| Compound | Space group | System | Theory | Remark | Result |
|---|---|---|---|---|---|
| gallium(III) arsenide | F-43m, no. 216 | Fe substituting for Ga at the Ga core of a 30° Shockley partial, Burgers vector 1/6⟨112⟩, line along ⟨110⟩, glide plane (111), core structure: glide set, with its core atoms paired along the line, one defect per 16.0 Å of line | r2SCAN | not checked against measurements; includes the potential of a charged line, which depends on the cell | charge transition level ε(+1/0) at the dislocation core, relative to the bulk VBM 0.40 eV; charge transition level ε(0/-1) at the dislocation core, relative to the bulk VBM 0.52 eV |
| silicon carbide | P63mc, no. 186 | C-site B impurity at the basal 90° Shockley partial dislocation with Si core, 4H polytype, Burgers vector 1/3⟨1-100⟩, line along ⟨11-20⟩, glide plane (0001), core structure: glide set, with the double-period reconstruction, one defect per 12.3 Å of line | r2SCAN | not checked against measurements | charge transition level ε(+1/-1) at the dislocation core, relative to the bulk VBM 1.11 eV; Fermi level above the bulk VBM at which the defect in the bulk changes between charge states 0 and -1 0.35 eV |
| silicon | Fd-3m, no. 227 | platinum replacing silicon at the Shockley partial of 30° character, Burgers vector 1/6⟨112⟩, line along ⟨110⟩, glide plane (111), core structure: glide set, with its core atoms paired along the line, one defect per 15.4 Å of line | r2SCAN | not checked against measurements | charge transition level ε(0/-1) at the dislocation core, relative to the bulk VBM 0.50 eV; Fermi level above the bulk VBM at which the defect in the bulk changes between charge states +1 and 0 0.25 eV; Fermi level above the bulk VBM at which the defect in the bulk changes between charge states 0 and -1 0.66 eV |
| GaN | P63mc | interstitial Ni at the threading screw (c-type) dislocation, Burgers vector [0001], line along [0001], lowest core structure found, one defect per 10.4 Å of line | r2SCAN | not checked against measurements | charge transition level ε(+1/0) at the dislocation core, relative to the bulk VBM 1.36 eV; charge transition level ε(0/-1) at the dislocation core, relative to the bulk VBM 2.06 eV; Fermi level above the bulk VBM at which the defect in the bulk changes between charge states +2 and +1 0.76 eV; Fermi level above the bulk VBM at which the defect in the bulk changes between charge states +1 and 0 1.49 eV |